DFT results

PBEsol ΔSCF on r2SCAN+rVV10 geometries gives a surface Hf atom (bonded to 4 F and 4 O; 2.2 Å below the adsorbate-free surface's top heavy atom) beside intact adsorbed WF6 on monoclinic HfO$_{2}$($\bar{1}$11) fluorinated to 18.3 F atoms/nm² (coverage 0.76 per nm²) (remark: its lab check passed, but had no case like this; the surface is metastable, as it has a lower form; its calibration, in a metal, may not carry over; a bond of the surface opens; less sure for a transition metal in a compound) a Hf 4f7/2 core-level binding energy (CLBE, from the surface's pre-adsorption vacuum level, aligned to one measured peak) of 24.27 eV.